Computed values

| formula | case | theory | remark | ²⁷Al Fermi contact coupling A_iso [MHz] | axial part b of the aluminum-27 hyperfine interaction (A∥ = A_iso + 2b) [MHz] |
|---|---|---|---|---|---|
| corundum (Al2O3) | gallium replacing aluminum adjacent to carbon replacing aluminum, charge +2, spin 1/2, about C1 symmetry, nucleus: Al with 6 O at 1.83 to 1.97 Å, 1.86 Å from the atom with the most spin | DD-PBE0 on HSE06 geometries | the isotropic part lacks core polarization | -27.4 | 1.27 |
| AlN | sulfur replacing nitrogen adjacent to oxygen replacing nitrogen, charge +1, spin 1/2, about C1 symmetry, nucleus: Al with 2 N at 1.86 to 1.87 Å, 1 O at 1.97 Å and 1 S at 2.28 Å, with the most spin | HSE06 | this charge is never the stable one; the isotropic part lacks core polarization | 412 | 30.3 |